CRe2 (space group P63/mmc, No. 194) by DFT-r2SCAN -> formation energy -0.09 eV/atom
AgBrO3Se (space group P-1, No. 2) by r²SCAN+rVV10 -> formation energy -0.46 eV/atom
La3Pd4Zn4 (space group Immm, No. 71) by DFT-PBEsol -> formation energy -0.67 eV/atom
Zn4Te3Se (space group Pmm2) by r²SCAN+rVV10 -> formation energy -0.59 eV/atom
Au4Mg5Zn4 (space group I4/m, No. 87) by DFT-r2SCAN -> formation energy -0.39 eV/atom
Ba6WMo3O18 (space group R3) by DFT-HSE06 -> formation energy -2.60 eV/atom
Be26PdSe27 (space group F-43m) by HSEsol -> formation energy -0.90 eV/atom
B2Mo2Ti (space group P4/mbm, No. 127) by DFT-r2SCAN -> formation energy -0.68 eV/atom
Hf5N2 (space group C2/c) by r²SCAN+rVV10 -> formation energy -1.21 eV/atom
Zr3Ti2Si3 (space group P63/mcm) by DFT-PBEsol -> formation energy -0.92 eV/atom
Bi8La4Zn3 (space group I-42m, No. 121) by r²SCAN+rVV10 -> formation energy -0.71 eV/atom
In3S2Sb (space group Immm, No. 71) by DFT-r2SCAN -> formation energy -0.43 eV/atom
Ni5Sn (space group C2/m, No. 12) by DFT-r2SCAN -> formation energy -0.03 eV/atom
KSmTe2 (space group R-3m, No. 166) by DFT-HSE06 -> formation energy -1.64 eV/atom
Bi2InO5 (space group Pnma, No. 62) by DFT-r2SCAN -> formation energy -1.30 eV/atom
AsSSc (space group Pnma, No. 62) by r²SCAN+rVV10 -> formation energy -1.56 eV/atom
MnNi18O20 (space group I4/mmm, No. 139) by r²SCAN+U -> formation energy -1.28 eV/atom
Rb2MoSe4 (space group Pnma) by r²SCAN+rVV10 -> formation energy -0.98 eV/atom
CeMn2Ge4O12 (space group P4/nbm) by DFT-r2SCAN -> formation energy -2.16 eV/atom
O11Se2V2 (space group P21/c, No. 14) by DFT-r2SCAN -> formation energy -1.43 eV/atom
O2Sn (space group P3221, No. 154) by HSEsol -> formation energy -1.36 eV/atom [measured: O2Sn (tetragonal, P42/mnm): formation enthalpy = -581 kJ/mol (293 K)]
Ga4P3Sb (space group Amm2, No. 38) by r²SCAN+rVV10 -> formation energy -0.37 eV/atom
Au2GeSe4Sr (space group C2221, No. 20) by r²SCAN+rVV10 -> formation energy -0.73 eV/atom
Cu5InSc12 (space group Immm, No. 71) by DFT-r2SCAN -> formation energy -0.23 eV/atom
Y2Hf2O5Se2 (space group I4/mmm) by r²SCAN+rVV10 -> formation energy -3.35 eV/atom
F2O6S2Zn (space group P-3, No. 147) by DFT-r2SCAN -> formation energy -1.65 eV/atom
B2PbSe4 (space group I422, No. 97) by DFT-r2SCAN -> formation energy -0.31 eV/atom
Ga36HePt21Sr6 (space group P-6, No. 174), no spin by DFT-r2SCAN -> formation energy -0.71 eV/atom
Co8Ni (space group I4/mmm) by DFT-r2SCAN -> formation energy 0.01 eV/atom
Al2Te5 (space group C2/m, No. 12) by r²SCAN+rVV10 -> formation energy -0.38 eV/atom
Lu16V15SbO64 (space group I-4m2) by DFT-r2SCAN -> formation energy -3.19 eV/atom
OSbSc3 (space group Pm-3m, No. 221) by r²SCAN+rVV10 -> formation energy -1.64 eV/atom